r²SCAN run on ScTiCu4GaAl (P4/mmm), Ge substituting for Al, 1 in 4 finished: density of electronic states g(E) within roughly 0.4 eV on either side of the Fermi level = 0.296 states/eV per atom
GGA-PBEsol run on Ir2NiCu2Al3 (Cmm2), neutral Ir-on-Cu antisite, 32-atom cell finished: density of electronic states g(E) within roughly 0.4 eV on either side of the Fermi level = 0.531 states/eV per atom
HSE run on TiRh2Sn (I4/mmm) (remark: doubtful: the average over energy may be far from the value at the Fermi level itself, and can even change the other way) finished: density of electronic states g(E) within roughly 0.4 eV on either side of the Fermi level = 0.238 states/eV per atom
HISS run on Cu2Sn (P4/nmm), arsenic substitutional on tin (As_Sn), 1 in 8 finished: density of electronic states g(E) within roughly 0.4 eV on either side of the Fermi level = 0.246 states/eV per atom
GGA-PBEsol run on Cu3BiSe4 (Pmn21) finished: density of electronic states g(E) within roughly 0.4 eV on either side of the Fermi level = 0.600 states/eV per atom, VRH shear modulus G = 13.65 GPa, Hill-averaged Young's modulus = 38.33 GPa, Poisson's ratio (Hill) = 0.405, longitudinal wave speed cL in a polycrystal = 3.607 km s⁻¹, shear sound speed (polycrystalline) = 1.445 km s⁻¹
r²SCAN+D3(BJ) run on Ni2TeSe3 (C2/m) finished: density of electronic states g(E) within roughly 0.4 eV on either side of the Fermi level = 0.474 states/eV per atom
DFT-LDA run on C11b Cr2Al (I4/mmm), zinc substitutional on chromium (Zn_Cr), 1 in 18 finished: density of electronic states g(E) within roughly 0.4 eV on either side of the Fermi level = 0.764 states/eV per atom
HSE run on Ca3Pd2As4 (C2/m), neutral Ca-on-Pd antisite, 36-atom cell finished: density of electronic states g(E) within roughly 0.4 eV on either side of the Fermi level = 0.200 states/eV per atom
GGA-PBEsol run on HfWTi2O8 (P-4m2), niobium substitutional on tungsten (Nb_W), 1 in 4 finished: density of electronic states g(E) within roughly 0.4 eV on either side of the Fermi level = 0.308 states/eV per atom
SOGGA11 run on WGeSi (P4mm), gallium substitutional on silicon (Ga_Si) (next to 1 Ge, 4 Si and 5 W), 1 in 16 finished: density of electronic states g(E) within roughly 0.4 eV on either side of the Fermi level = 0.202 states/eV per atom
r²SCAN-L run on CaPtGa (P-6m2), neutral Ca vacancy, 36-atom cell finished: density of electronic states g(E) within roughly 0.4 eV on either side of the Fermi level = 0.540 states/eV per atom
GGA-PBEsol run on ZrTaTiWC4 (Cm) finished: density of electronic states g(E) within roughly 0.4 eV on either side of the Fermi level = 0.343 states/eV per atom, VRH shear modulus G = 208.3 GPa, Hill-averaged Young's modulus = 509.1 GPa, highest phonon frequency at q = 0 for the cell used in the calculation = 714.1 cm⁻¹, alloy formation enthalpy from the C2/m parent compounds ZrTi2WC4 and ZrTa2WC4 = -13.36 meV per atom, Poisson's ratio (Hill) = 0.222
DFT-LDA run on V6FeIr (Pm-3), Al substituting for Fe, 1 in 4 finished: density of electronic states g(E) within roughly 0.4 eV on either side of the Fermi level = 0.917 states/eV per atom
GGA-PBEsol run on La4RhIn (C2/c), cadmium substitutional on indium (Cd_In), 1 in 4 finished: density of electronic states g(E) within roughly 0.4 eV on either side of the Fermi level = 1.075 states/eV per atom
GGA-PBEsol run on ordered Hf0.5Zr1.5TaN3 (Cm) finished: density of electronic states g(E) within roughly 0.4 eV on either side of the Fermi level = 0.335 states/eV per atom
r²SCAN-L run on CaRuRhC2 (I-4m2), palladium substitutional on ruthenium (Pd_Ru), 1 in 5 finished: density of electronic states g(E) within roughly 0.4 eV on either side of the Fermi level = 0.309 states/eV per atom